Simulation summary

Task: estimate the r²SCAN+rVV10 result for C18H10N2SSe in Pmn21.
Answer: valence-band separation E_v1 − E_v2 0.00 eV

Task: estimate the r²SCAN+rVV10 result for C12H24Br2N6S3Zn in No. 146.
Answer: valence-band separation E_v1 − E_v2 0.01 eV

Q: What does r2SCAN meta-GGA give for La3AtO7 in No. 63?
A: The valence-band separation E_v1 − E_v2 is 0.30 eV.

Task: estimate the r2SCAN meta-GGA result for SnMgP2 in No. 122.
Answer: valence-band separation E_v1 − E_v2 0.01 eV

Task: estimate the r²SCAN+rVV10 result for KF·4H2O in No. 14.
Answer: valence-band separation E_v1 − E_v2 0.00 eV

Task: estimate the r²SCAN+rVV10 result for Ga2NaRbCl8 in No. 148.
Answer: valence-band separation E_v1 − E_v2 0.00 eV

Task: estimate the r2SCAN meta-GGA result for CoLaH6 in No. 166.
Answer: valence-band separation E_v1 − E_v2 0.08 eV

Task: estimate the r²SCAN+rVV10 result for matlockite-type CaIF in P4/nmm.
Answer: valence-band separation E_v1 − E_v2 0.00 eV